Calculated properties

[vdW-DF2] N2 adsorbate on a clean CoSi2(111) substrate ending in a Si/Co/Si trilayer, coverage 0.91 per nm², intact: shortest N-Co bond length between adsorbate and surface = 1.88 Å
[rev-vdW-DF2] adsorbed CH3NH2 on Al/Co-terminated CoAl(110): minimum adsorbate–surface N–Co distance = 2.07 Å, intra-adsorbate C–H bond length = 1.10 Å, intra-adsorbate C–N bond length = 1.49 Å, intra-adsorbate N–H bond length = 1.03 Å